At the r2SCAN+rVV10 level, PtSn(10-10)/ZrIr3(110) shows a work of separation W_sep of 3.43 J m-2, a shortest film–substrate distance of 2.73 angstrom and a work function difference (PtSn minus ZrIr3) of -0.163 eV.
According to r2SCAN+rVV10, I-42d AgGaTe2(101) on R-3m Bi2Te3(0001) has a work of separation W_sep of 0.224 J m-2, a shortest film–substrate distance of 2.97 angstrom and a dipole-induced potential shift at the interface of 0.181 eV.